DFT results

DFT (r2SCAN) run on RbAuZnS2 (space group Cmme), neutral zinc on the gold site (Zn_Au), 30-atom cell, chemical potentials of the pure elements finished: formation energy = 1.11 eV
vdW-DF3-opt2 run on sodalite-type ZnO, neutral oxygen-site vacancy (V_O), zinc-rich, 24 atoms/cell (remark: doubtful: it includes the strain energy of another functional's geometry) finished: formation energy = 0.95 eV
r2SCAN+D3(BJ) run on Ba2MgSeO6 (space group Fm-3m), neutral hydrogen in an interstitial position (H_i), 40-atom cell, chemical potentials of the pure elements finished: formation energy = 0.43 eV
HSE06+D3(BJ) run on Sb6STe8 (space group Cm), neutral tellurium-site vacancy (V_Te) (site 1 of 5), 30-atom cell, chemical potentials of the pure elements (remark: doubtful: it includes the strain energy of another functional's geometry) finished: formation energy = 1.89 eV
DFT (r2SCAN) run on AuCu3-type NpPd3, neutral palladium self-interstitial (Pd_i), palladium-rich, 32 atoms/cell (remark: doubtful: it includes the strain energy of another functional's geometry) finished: formation energy = 0.75 eV
vdW-DF-cx run on Y8P3S4 (space group C2/m), neutral yttrium-site vacancy (V_Y) (next to 2 P and 3 S), 30-atom cell, chemical potentials of the pure elements (remark: doubtful: it includes the strain energy of another functional's geometry) finished: formation energy = 3.21 eV
DFT (r2SCAN) run on Y6RuI10 (space group P-1), neutral oxygen in an interstitial position (O_i), 34-atom cell, chemical potentials of the pure elements (remark: doubtful: the cells may be in different spin or electronic states, so their differences needn't come from the stated change) finished: formation energy = -5.28 eV
DFT (PBEsol) run on ordered Mg0.375Zn0.625O (space group Pm), neutral oxygen-site vacancy (V_O) (site 4 of 8), 32-atom cell, chemical potentials of the pure elements finished: formation energy = 3.90 eV
DFT-LDA run on ZnIn5Te8 (space group C2), neutral zinc self-interstitial (Zn_i), 28-atom cell, chemical potentials of the pure elements (remark: doubtful: it includes the strain energy of another functional's geometry) finished: formation energy = 0.71 eV
hybrid DFT (HSE06) run on La2Cu3AuAs4 (space group P-4m2), neutral As-on-Cu antisite (4-fold site), 40-atom cell, from the pure elements (remark: doubtful: it includes the strain energy of another functional's geometry) finished: formation energy = 2.51 eV
DFT-LDA run on CaSO4 (space group I41/a), neutral calcium-site vacancy (V_Ca), 24-atom cell, chemical potentials of the pure elements (remark: doubtful: it includes the strain energy of another functional's geometry) finished: formation energy = 11.11 eV
PET-OMat-S (machine-learned potential) run on VPd6Sb (space group P4/mmm), neutral carbon in an interstitial position (C_i), 32-atom cell, chemical potentials of the pure elements finished: formation energy = 2.21 eV
hybrid DFT (HSE06) run on TiHf5C5N (space group P2/m), neutral carbon self-interstitial (C_i), 24-atom cell, chemical potentials of the pure elements (remark: doubtful: it includes the strain energy of another functional's geometry) finished: formation energy = 4.27 eV
hybrid DFT (HSE06) run on ZnBiInS4 (space group Imma), neutral indium-site vacancy (V_In), 28-atom cell, chemical potentials of the pure elements (remark: doubtful: it includes the strain energy of another functional's geometry) finished: formation energy = 5.06 eV
hybrid DFT (HSE06) run on SnMoTe4 (space group P-6m2), neutral H interstitial, 24-atom cell, from the pure elements (remark: doubtful: it includes the strain energy of another functional's geometry) finished: formation energy = 0.72 eV
DFT (PBEsol) run on LaPdAuSn2 (space group P-1), neutral palladium on the gold site (Pd_Au), 30-atom cell, chemical potentials of the pure elements finished: formation energy = -0.38 eV
DFT (r2SCAN) run on Cd3S2Se (space group Immm), neutral Cd vacancy (site 2 of 2), 30-atom cell, from the pure elements finished: formation energy = 2.96 eV
DFT (PBEsol) run on Pt4Cu3 (space group R3), neutral platinum-site vacancy (V_Pt) (site 2 of 2), copper-rich, 28 atoms/cell finished: formation energy = 1.28 eV
SevenNet-l3i5 (machine-learned potential) run on La6CuSe5 (space group C2/m), neutral selenium-site vacancy (V_Se) (site 1 of 3), 36-atom cell, chemical potentials of the pure elements finished: formation energy = 4.56 eV
hybrid DFT (HSE06) run on Mg5Zn (space group P4/mmm), neutral hydrogen in an interstitial position (H_i), zinc-rich, 54 atoms/cell (remark: doubtful: it includes the strain energy of another functional's geometry) finished: formation energy = 0.08 eV
DFT (PBEsol) run on TaVB3 (space group Cmcm), neutral boron on the vanadium site (B_V), 50-atom cell, chemical potentials of the pure elements finished: formation energy = 4.73 eV
MACE-MPA-0 (machine-learned potential) run on MgTaIr2 (space group P4/mmm), neutral iridium-site vacancy (V_Ir), 32-atom cell, chemical potentials of the pure elements finished: formation energy = 2.17 eV
PBEsol+D3(BJ) run on BeSe (space group P4/nmm), neutral beryllium-site vacancy (V_Be), selenium-rich, 64 atoms/cell (remark: doubtful: it includes the strain energy of another functional's geometry) finished: formation energy = 1.87 eV
r2SCAN+SOC run on Fr2HgF6 (space group Fm-3m), neutral fluorine-site vacancy (V_F), 36-atom cell, chemical potentials of the pure elements finished: formation energy = 0.60 eV
DFT (r2SCAN) run on MgCo (space group Fd-3m), neutral cobalt on the magnesium site (Co_Mg), cobalt-rich, 24 atoms/cell (remark: doubtful: the cells may differ in a second way, such as a distortion that only some of them made, so their differences needn't come from the stated change) finished: formation energy = 0.37 eV
optB88-vdW run on ordered GaAs0.75Sb0.25 (space group I-42m), neutral gallium on the arsenic site (Ga_As) (site 1 of 2), 40-atom cell, chemical potentials of the pure elements (remark: doubtful: it includes the strain energy of another functional's geometry) finished: formation energy = 1.68 eV
DFT (r2SCAN) run on ScTeS (space group Cmcm), neutral oxygen in an interstitial position (O_i), 36-atom cell, chemical potentials of the pure elements finished: formation energy = -2.24 eV
DFT (r2SCAN) run on Mg5Pd4In4 (space group P-1), neutral magnesium-site vacancy (V_Mg) (site 1 of 2), 26-atom cell, chemical potentials of the pure elements finished: formation energy = 1.54 eV
optB88-vdW run on BaAg2InSe4 (space group I-42m), neutral indium-site vacancy (V_In), 32-atom cell, chemical potentials of the pure elements (remark: doubtful: it includes the strain energy of another functional's geometry) finished: formation energy = 3.50 eV
r2SCAN+rVV10 run on Bi2Sb4Se3Te6 (space group P3m1), neutral tellurium-site vacancy (V_Te) (site 1 of 6), 45-atom cell, chemical potentials of the pure elements finished: formation energy = 1.69 eV
hybrid DFT (HSE06) run on InGa2Al2P5 (space group I-4m2), neutral phosphorus-site vacancy (V_P) (next to 2 Al and 2 Ga), 30-atom cell, chemical potentials of the pure elements (remark: doubtful: it includes the strain energy of another functional's geometry) finished: formation energy = 4.32 eV
r2SCAN+rVV10 run on ZrNb4CrC6 (space group P2/m), neutral Nb vacancy (site 2 of 2), 24-atom cell, from the pure elements (remark: not the ground state; doubtful: it includes the strain energy of another functional's geometry) finished: formation energy = 6.33 eV